With HSE06, we obtain for Cu1 Ga1 Ge1 S4 in I-4 an electron complexity factor (HSE06) of 1.2, a HSE06 electron effective mass along the lightest direction of 0.33 m0, an effective mass m* of electrons along the axis of largest mass from the HSE06 hybrid functional of 0.41 m0, a smallest HSE06 direct gap between the first and second conduction bands near the band edge of 0.70 eV, an assured electron complexity factor (HSE06) of 0.9 and an assured m*_DOS,e (HSE06) of 0.29 m0.
With HSE06, we obtain for kesterite Ag2ZnSnTe4 an electron complexity factor (HSE06) of 0.9, a HSE06 electron effective mass along the lightest direction of 0.09 m0, an effective mass m* of electrons along the axis of largest mass from the HSE06 hybrid functional of 0.10 m0, a smallest HSE06 direct gap between the first and second conduction bands near the band edge of 1.54 eV, an assured electron complexity factor (HSE06) of 0.9 and an assured m*_DOS,e (HSE06) of 0.09 m0.
Calculations on chalcopyrite AgAlTe2 with HSE06 yield an electron complexity factor (HSE06) of 0.9, a HSE06 electron effective mass along the lightest direction of 0.15 m0, an effective mass m* of electrons along the axis of largest mass from the HSE06 hybrid functional of 0.15 m0, a smallest HSE06 direct gap between the first and second conduction bands near the band edge of 0.46 eV, an assured electron complexity factor (HSE06) of 0.9 and an assured m*_DOS,e (HSE06) of 0.15 m0.
With HSE06, we obtain for Si2Se in Cmcm an electron complexity factor (HSE06) of 4.6, a HSE06 electron effective mass along the lightest direction of 0.14 m0, an effective mass m* of electrons along the axis of largest mass from the HSE06 hybrid functional of 46.76 m0, a smallest HSE06 direct gap between the first and second conduction bands near the band edge of 0.67 eV, an assured electron complexity factor (HSE06) of 4.6 and an assured m*_DOS,e (HSE06) of 0.88 m0.
Calculations on In3 O7 V1 in Cmcm with HSE06 yield an electron complexity factor (HSE06) of 1.3, a HSE06 electron effective mass along the lightest direction of 0.71 m0, an effective mass m* of electrons along the axis of largest mass from the HSE06 hybrid functional of 3.65 m0, a smallest HSE06 direct gap between the first and second conduction bands near the band edge of 0.10 eV, an assured electron complexity factor (HSE06) of 1.2 and an assured m*_DOS,e (HSE06) of 1.42 m0.
Calculations on AgInSnS4 in Imma with HSE06 yield an electron complexity factor (HSE06) of 0.9, a HSE06 electron effective mass along the lightest direction of 0.18 m0, an effective mass m* of electrons along the axis of largest mass from the HSE06 hybrid functional of 0.21 m0, a smallest HSE06 direct gap between the first and second conduction bands near the band edge of 0.20 eV, an assured electron complexity factor (HSE06) of 0.9 and an assured m*_DOS,e (HSE06) of 0.19 m0.
With HSE06, we obtain for Be1 Sb2 Sn1 in I-42d an electron complexity factor (HSE06) of 2.4, a HSE06 electron effective mass along the lightest direction of 0.22 m0, an effective mass m* of electrons along the axis of largest mass from the HSE06 hybrid functional of 0.76 m0, a smallest HSE06 direct gap between the first and second conduction bands near the band edge of 0.00 eV, an assured electron complexity factor (HSE06) of 2.4 and an assured m*_DOS,e (HSE06) of 0.52 m0.
With HSE06, we obtain for Ba2 La2 O5 in Pnma an electron complexity factor (HSE06) of 1, a HSE06 electron effective mass along the lightest direction of 0.51 m0, an effective mass m* of electrons along the axis of largest mass from the HSE06 hybrid functional of 0.58 m0, a smallest HSE06 direct gap between the first and second conduction bands near the band edge of 0.24 eV, an assured electron complexity factor (HSE06) of 1 and an assured m*_DOS,e (HSE06) of 0.52 m0.
Calculations on wurtz-stannite Ag2CdSiS4 with HSE06 yield an electron complexity factor (HSE06) of 1, a HSE06 electron effective mass along the lightest direction of 0.23 m0, an effective mass m* of electrons along the axis of largest mass from the HSE06 hybrid functional of 0.26 m0, a smallest HSE06 direct gap between the first and second conduction bands near the band edge of 1.16 eV, an assured electron complexity factor (HSE06) of 1 and an assured m*_DOS,e (HSE06) of 0.23 m0.
With HSE06, we obtain for La1 O1 P1 Zn1 in P4/nmm an electron complexity factor (HSE06) of 1.3, a HSE06 electron effective mass along the lightest direction of 0.20 m0, an effective mass m* of electrons along the axis of largest mass from the HSE06 hybrid functional of 0.97 m0, a smallest HSE06 direct gap between the first and second conduction bands near the band edge of 0.52 eV, an assured electron complexity factor (HSE06) of 1.3 and an assured m*_DOS,e (HSE06) of 0.32 m0.
Calculations on defect chalcopyrite ZnGa2S4 in I-4 with HSE06 yield an electron complexity factor (HSE06) of 1, a HSE06 electron effective mass along the lightest direction of 0.24 m0, an effective mass m* of electrons along the axis of largest mass from the HSE06 hybrid functional of 0.29 m0, a smallest HSE06 direct gap between the first and second conduction bands near the band edge of 0.69 eV, an assured electron complexity factor (HSE06) of 1 and an assured m*_DOS,e (HSE06) of 0.25 m0.
Calculations on Ag2 B1 In1 Se4 in I-4 with HSE06 yield an electron complexity factor (HSE06) of 0.9, a HSE06 electron effective mass along the lightest direction of 0.14 m0, an effective mass m* of electrons along the axis of largest mass from the HSE06 hybrid functional of 0.14 m0, a smallest HSE06 direct gap between the first and second conduction bands near the band edge of 1.55 eV, an assured electron complexity factor (HSE06) of 0.9 and an assured m*_DOS,e (HSE06) of 0.13 m0.
Calculations on Ag2 Be1 S4 Si1 in I-4 with HSE06 yield an electron complexity factor (HSE06) of 1, a HSE06 electron effective mass along the lightest direction of 0.27 m0, an effective mass m* of electrons along the axis of largest mass from the HSE06 hybrid functional of 0.28 m0, a smallest HSE06 direct gap between the first and second conduction bands near the band edge of 0.12 eV, an assured electron complexity factor (HSE06) of 1 and an assured m*_DOS,e (HSE06) of 0.26 m0.
Calculations on CuPt-ordered GaAlAs2 with HSE06 yield an electron complexity factor (HSE06) of 1, a HSE06 electron effective mass along the lightest direction of 0.09 m0, an effective mass m* of electrons along the axis of largest mass from the HSE06 hybrid functional of 0.17 m0, a smallest HSE06 direct gap between the first and second conduction bands near the band edge of 0.94 eV, an assured electron complexity factor (HSE06) of 1 and an assured m*_DOS,e (HSE06) of 0.11 m0.
With HSE06, we obtain for Ba2 O5 Sc2 in Pbam an electron complexity factor (HSE06) of 1, a HSE06 electron effective mass along the lightest direction of 0.69 m0, an effective mass m* of electrons along the axis of largest mass from the HSE06 hybrid functional of 1.95 m0, a smallest HSE06 direct gap between the first and second conduction bands near the band edge of 0.05 eV, an assured electron complexity factor (HSE06) of 1 and an assured m*_DOS,e (HSE06) of 1.09 m0.
With HSE06, we obtain for wurtzite-kesterite Ag2ZnSiS4 an electron complexity factor (HSE06) of 1, a HSE06 electron effective mass along the lightest direction of 0.22 m0, an effective mass m* of electrons along the axis of largest mass from the HSE06 hybrid functional of 0.26 m0, a smallest HSE06 direct gap between the first and second conduction bands near the band edge of 1.07 eV, an assured electron complexity factor (HSE06) of 1 and an assured m*_DOS,e (HSE06) of 0.23 m0.